DFT results

Q: What does DFT-PBE give for a sheet of HfS2?
A: The electron effective mass is 0.44 m₀.

Q: What does rev-vdW-DF2 give for ordered WS0.5Se0.5Te (P3m1) ((0001) biaxial strain, ε = +1.5%)?
A: The cell volume per atom is 22.7 Å³ per atom.

Q: What does DFT-PBE give for Hf1 N4 Nb1 Ta2 (Cmmm)?
A: The cell volume per atom is 11.0 Å³ per atom.

Q: What does PET-MAD-S 1.6 (machine-learned potential) give for ordered W0.5Mo0.5Ge0.5Si1.5 (Cm)?
A: The ΔH_f is -0.27 eV atom⁻¹.